Crystal, Symmetry, Case, Theory, Remark, Result
orthorhombic LaO3Ti, "Pnma, orthorhombic", -, r2SCAN+SOC, -, density of states within about 0.4 eV of the Fermi energy 0.491 states/eV per atom
AsIn6P5, "P31m, trigonal", -, LDA, -, hole effective mass mh* harmonically averaged over directions 0.088 m_e
InPtZr, "F-43m, cubic", "(110) surface, t_film = 6.7 Å", r2SCAN, -, density of states within about 0.2 eV of the Fermi energy 1.246 states/eV per atom
Sr3Al11, Immm, -, BEEF-vdW, -, density of states within about 0.4 eV of the Fermi energy 0.393 states/eV per atom
Ag2Pd9Sn, "P4/mmm, tetragonal", "neutral palladium monovacancy (site 3 of 4), 24-atom supercell, elemental reference states", SevenNet-l3i5 (machine-learned potential), -, ΔEf 1.2 eV
BiNbZr2, "P4/mmm, tetragonal", "(110) surface, t_film = 15.5 Å", r2SCAN+SOC, -, density of states within about 0.2 eV of the Fermi energy 0.732 states/eV per atom
LaIrGe, P63/mmc, "neutral Ir-on-Ge antisite, 24-atom cell, from the pure elements", r2SCAN, -, ΔEf 0.9 eV
Al5As3NSb, "Cm, monoclinic", -, PBEsol, -, formation energy per atom -0.4 eV per atom
Ca2SnTe3, "P-3m1, trigonal", "(11-20) surface, t_film = 8.9 Å", PBEsol, -, surface energy σ 0.5 J/m²
CaMg2CdTe3Se, Immm, -, PBEsol, doubtful, average high-frequency dielectric constant 9.429; long-wavelength refractive index n∞ averaged over polarisation directions 3.071
Fe3Ta2Zr, "P4/mmm, tetragonal", "(101) surface, t_film = 11.6 Å", PBEsol, -, surface energy σ 2.9 J/m²
BaO3, "Aea2, orthorhombic", "(010) surface, t_film = 10.7 Å", HSE06, -, surface energy σ 0.4 J/m²
Pt3Sn2, "Cmcm, orthorhombic", "neutral platinum monovacancy (9-fold site), Pt-rich limit, 30-atom supercell", r2SCAN, -, ΔEf 0.9 eV
AsGe3LaRh6, "P-6m2, hexagonal", "zinc substituting for germanium, sublattice concentration 1/9", HSE06, doubtful, ΔE_sub 1.2 eV
AlGa5MgN2P5, "P1, triclinic", small pair separation, PBEsol, -, calculated energy of the lowest unoccupied state relative to the highest occupied state 0.000 eV
Ga3Mg, "Pm-3m, cubic", "neutral gallium monovacancy, 32-atom supercell", r2SCAN, doubtful, density of states within about 0.4 eV of the Fermi energy 0.377 states/eV per atom